DFT results

According to transition-state theory on HSE06-D3(BJ)//r2SCAN+rVV10, the ligand transfer F* + Hacac → acac* + HF, which hands acac to a top Al atom (originally bonded to 5 F) on amorphous-phase AlF3 (1.39 nm² supercell) (remark: r2SCAN+rVV10 missed its lab check on barriers; a higher saddle may lie on the way; a lower path may exist; one site of one small amorphous model; the barrier may be largely the molecule's release from another site; the products lie above the transition state) has a common logarithm of the elementary-step rate constant in s⁻¹ at 150 °C, referenced to the adsorbed state of -4.5, a common logarithm of the elementary-step rate constant in s⁻¹ at 250 °C, referenced to the adsorbed state of -1.0 and a common logarithm of the elementary-step rate constant in s⁻¹ at 350 °C, referenced to the adsorbed state of 1.3.